Calculated properties

| Crystal | System | Functional | Remark | Shortest bond length between an O atom of the adsorbate and an Cu atom of the surface [Å] |
|---|---|---|---|---|
| O2 adsorbed on the clean Cu(110) surface | molecular adsorption, coverage 0.93 nm⁻² | RPBE | at best metastable, as a reacted form is lower in r2SCAN+rVV10 | 2.01 |